First-principles data

- the reaction HCOOH* + F* → HCOO* + HF* on Ru(0001) precovered with 11.8 F per nm², 1.02 nm² cell: harmonic transition-state theory on rev-vdW-DF2 (remark: this method missed its lab check on clean surfaces' barriers; only an estimate, as no saddle converged) log10(kf/s⁻¹) at 200 °C, per site at unit coverages 1.4, log10(kf/s⁻¹) at 300 °C, per site at unit coverages 3.4, log10(kf/s⁻¹) at 400 °C, per site at unit coverages 4.8
- the reaction Ir(CH2CHCH2)(CO)3* → Ir(CH2CHCH2)(CO)2* + CO* on Ir(211) precovered with 7.7 CO per nm², 1.82 nm² cell: harmonic transition-state theory on rev-vdW-DF2 (remark: this method missed its lab check on clean surfaces' barriers; an adsorbed state may be short-lived; it may split as it lands; may be too fast, as any rise to the separated fragments isn't counted) base-10 logarithm of the forward reaction rate constant in s⁻¹ at 200 °C 12.1, base-10 logarithm of the forward reaction rate constant in s⁻¹ at 300 °C 12.2, base-10 logarithm of the forward reaction rate constant in s⁻¹ at 400 °C 12.3
- N₂H₄(a) → NH₂NH(a) + H(a) on Rh(111) precovered with 1.3 hexafluoroacetylacetonato ligands/nm², 1.57 nm² cell, hfac: hexafluoroacetylacetonate: harmonic transition-state theory on rev-vdW-DF2 (remark: this method missed its lab check on clean surfaces' barriers) base-10 logarithm of the forward reaction rate constant in s⁻¹ at 200 °C 3.9, base-10 logarithm of the forward reaction rate constant in s⁻¹ at 300 °C 5.6, base-10 logarithm of the forward reaction rate constant in s⁻¹ at 400 °C 6.7, log10 kb (s⁻¹ per site, unit coverages) at 300 °C 3.3
- reaction MoCp2Cl2* + B* → MoCp2Cl* + BCl* on Mo(110): harmonic transition-state theory on RPBE//rev-vdW-DF2 (remark: the barrier may be far too high, as the path may not begin at the reactant's lowest pose) log10(kf/s⁻¹) at 200 °C, per site at unit coverages -0.3